Cs₂CdPb (No. 63) was studied in PBEsol+D3(BJ) (remark: doubtful: it includes the strain energy of another functional's geometry), where its formation energy per atom equals -0.1 eV per atom. Within MACE-MPA-0 (machine-learned potential), Ag3Cu7 (P4/mmm) is found to have a formation energy per atom of 0.0 eV per atom. Na₅HCl₄ (No. 12) was studied in vdW-DF2 (remark: doubtful: it includes the strain energy of another functional's geometry), where its formation energy per atom equals -1.8 eV per atom. Ag₂CuSnSe₄ (No. 121) was studied in r²SCAN+D3(BJ), where its formation energy per atom equals -0.2 eV per atom.